Calculated properties

| Crystal | Space group | Case | Method | Remark | Result | experiment |
|---|---|---|---|---|---|---|
| zinc-blende CuCl | F-43m | (110) surface, 3.8 Å film | PBEsol | - | EA 3.29 eV | - |
| Li2Mg3As2Se | P4/mmm | - | PBE+D3(BJ) | doubtful: it includes the strain energy of another functional's geometry | heat of formation -0.75 eV per atom | - |
| dhcp Pd | P63/mmc | (0001) surface, 6.8 Å film | PBE | - | surface energy 1.34 J/m² | Pd (fcc, Fm-3m): mean surface energy 2.1 J/m² |
| TiCrBr2Cl4 | - | 2D sheet | PBEsol | - | VBM depth below vacuum 5.06 eV | - |
| tantalum phosphide | I41md | Ta-site Nb (Nb_Ta), substituted fraction x = 1/18 | r2SCAN | - | calculated HOMO-LUMO gap 0.000 eV | - |
| Co2CdSi | P4/mmm | (110) surface plane, thickness t = 5.9 Å | SevenNet-0 (machine-learned potential) | - | surface energy 1.44 J/m² | - |
| VSn2S3Se3 | Cm | - | r2SCAN+rVV10 | - | net magnetization 0.11 μB/atom | - |
| D022-TiGa3 | I4/mmm | neutral interstitial H (H_i), 36-atom simulation cell, Ti-rich chemical potentials | PET-OMat-S (machine-learned potential) | - | E_f 0.57 eV | - |
| ordered Si0.5Ge0.5 | Imm2 | Ge-site C (C_Ge), (110)-oriented, in-plane biaxial strain of -1.2%, 1 of 16 sites doped | PBE | - | lattice constant a 3.921 angstrom; b lattice parameter 3.906 angstrom; c-axis length 5.545 angstrom; mean distance between the dopant and its 4 nearest neighbours 2.018 angstrom; ΔV_atom/V_atom -2.133 % | - |
| ordered In0.5Ga0.5As0.5Sb0.5 | R3m | (11-20) surface plane, thickness t = 6.4 Å | LDA | - | EA 4.97 eV | - |
| ordered NiGe0.5Si0.5 | P21/m | - | PET-OMat-S (machine-learned potential) | - | bulk modulus B_0 146 GPa | - |
| TiMoSe4 | Pmma | - | PBE+D2 | - | electronic density of states near the Fermi level (within about 0.4 eV) 0.600 states/eV per atom | - |
| cuprite (cuprous oxide) | - | O-site H (H_O), substituted fraction x = 1/8 | AM05 | - | calculated widest DOS gap near the Fermi level E_F 0.722 eV; calculated HOMO-LUMO gap 0.000 eV | undoped Cu2O (cuprite, Pn-3m): band gap 2.0 eV |
| SrNi2As2 | I4/mmm | (101) surface, 7.7 Å film | PBE | - | electronic density of states near the Fermi level (within about 0.2 eV) 0.552 states/eV per atom | - |
| ordered In0.25Ga0.75P | P3m1 | (11-20) surface plane, thickness t = 4.0 Å | PBE | - | average nearest-neighbor distance 2.336 angstrom; film thickness measured between the outermost atomic centers 2.708 angstrom; smallest interatomic separation 2.305 angstrom | - |
| fluorite-type cobalt disilicide | Fm-3m | (111) surface plane, thickness t = 18.6 Å | PET-OMat-S (machine-learned potential) | - | surface energy 1.28 J/m² | - |